formula	space group	theory	magnetic moment [μB/atom]
B₃P₃N₈	P-6, hexagonal	PBE	0.00
Na₂ZnIn₂S₅	C2/m, monoclinic	r2SCAN+rVV10	0.00
BiSn4AsTe4	R-3m	r2SCAN+rVV10	0.00
Ta₃W₅C₇	P4/mmm, tetragonal	r2SCAN	0.00